Crystal, Space group, System, Method, Remark, Result
AgCuCo2W2Ti2, "Pm, no. 6", (1+1) SL, DFT-PBEsol, -, formation energy 0.1 eV per atom
InScK2O4, "P-3m1, no. 164", (1+1) SL, DFT (LDA), -, hole conductivity effective mass (directional harmonic mean) 1.205 m_e
LiPdAu, P-4m2, 2 + 2 superlattice, MS0, -, formation energy -0.3 eV per atom
AgYMgLi, "F-43m, no. 216", (1+1) SL, PET-OMAD-S (machine-learned potential), -, modulus of rigidity (Hill average) 5.39 GPa; E_VRH 15.52 GPa; second-order elastic constant C11 45.27 GPa; second-order elastic constant C12 42.19 GPa; second-order elastic constant C44 11.59 GPa; highest Gamma-point phonon wavenumber of the calculated cell 294.3 cm-1
hübnerite (manganese tungsten oxide), -, -, DFT-HSE06, not the ground state, net magnetization 0.8 μB per atom
AuPdTi, "Cmme, no. 67", (2+2) SL, DFT-r2SCAN, -, formation energy -0.6 eV per atom
NiPt4Fe3, "I4/mmm, no. 139", -, rVV10, -, density of states within about 0.4 eV of the Fermi energy 0.912 states/eV per atom; spin polarization near the Fermi level -42.21 %; largest on-site spin moment 3.156 Bohr magnetons; magnetocrystalline anisotropy per atom (positive favours an easy axis over an easy plane) 0.843 meV atom⁻¹; K_MCA (> 0 for an easy axis) 9.516 MJ/m³; atomic orbital magnetic moment (most magnetic element) 0.077 Bohr magnetons
AlTiRu4Nb2, "P4/mmm, no. 123", (1+1) SL, revTPSS, -, average volume per atom 15 Å³ per atom
La6LuYO2, "Pmma, no. 51", (2+2) SL, DFT-HSE06, -, average volume per atom 28 Å³ per atom
Ag2BaGe2, "I4/mmm, no. 139", -, PET-MAD-S 1.6 (machine-learned potential), -, formation energy -0.4 eV per atom
A-type neodymium sesquioxide, -, -, WC, -, net magnetization 1.2 μB per atom
BiYO3, "P-3m1, no. 164", (2+2) SL, DFT-HSE06, -, ρ_calc 8.007 g/cc; average nearest-neighbor distance 2.323 Å; lattice parameter a 3.726 Å; cell length c 11.93 Å; mean bond length at the Y site for 7-fold coordination 2.384 Å; mean bond length at the Bi site for 7-fold coordination 2.455 Å